* amorphous InGaZnO4 (cooled at 270 K/ps), O atom (neighbours Ga at 1.93 Å (which has 5 O), Zn at 2.04 Å (4 O), In at 2.19 Å (6 O), In at 2.22 Å (6 O)), defect-free, quenched sample 4: r²SCAN ΔSCF (remark: not checked against measurements; a learned potential made the glass) O 1s chemical shift in binding energy, referenced to the average of all O sites in the defect-free film 0.38 eV